We ran DFT (r2SCAN) on In₂ScYN₄ [R3̄m, rhombohedral] (R3̄m-type order, 33% pairs of dissimilar atoms) (remark: doubtful: it includes the strain energy of another functional's geometry) and found that its E − E(R3m ordering) is 0.193 meV per atom.